| Crystal | Space group | Theory | Result |
|---|---|---|---|
| triclinic Tl(H2S)(SH) | #2 | r2SCAN+rVV10 | conduction-band effective mass 0.73 mₑ |
| tetragonal SrAtF | #129 | r2SCAN shifted to the HSE06 gap+SOC | refractive index perpendicular to the c axis at 589 nm 2.13; refractive index n in the crystallographic c direction at λ = 589 nm 2.02 |
| orthorhombic Rh2SnSb | #31 | r2SCAN | number of electrons in occupied 5s states per Sb atom 1.5; occupied Sb 5s band center relative to the Fermi level -10.13 eV; number of electrons in occupied 5p states per Sb atom 3.1; occupied Sb 5p band center relative to the Fermi level -4.06 eV |
| orthorhombic Mn3Sb2O4Br4 | #64 | r2SCAN+U+rVV10 | ⟨q_Bader⟩(Mn) 1.45 e; ⟨q_Bader⟩(Sb) 1.92 e; ⟨q_Bader⟩(O) -1.34 e; ⟨q_Bader⟩(Br) -0.71 e |
| monoclinic Ba2LaCu5S6 | #12 | r2SCAN | elastic constant C44 28.3 GPa; elastic constant C55 24.3 GPa; elastic constant C66 41.0 GPa; elastic constant C15 1.3 GPa; elastic constant C25 -7.1 GPa; elastic constant C35 12.4 GPa |
| orthorhombic Fe5Co6Zn | #71 | r2SCAN | ⟨V_Bader⟩(Fe) 10.8 Å^3; ⟨V_Bader⟩(Co) 11.9 Å^3; ⟨V_Bader⟩(Zn) 11.2 Å^3 |
| Ba2Sr3As4 | P21/c | r2SCAN+rVV10 | ⟨V_Bader⟩(Ba) 28.8 Å^3; ⟨V_Bader⟩(Sr) 20.7 Å^3; ⟨V_Bader⟩(As) 40.4 Å^3 |
| 8-MnP4 | - | r2SCAN | rate of change of the band gap with pressure 9.8 meV/GPa; calculated bandgap volume deformation potential αV -1.39 eV; calculated volume deformation potential of the minimum direct band gap -1.39 eV; bulk modulus under hydrostatic loading 142 GPa |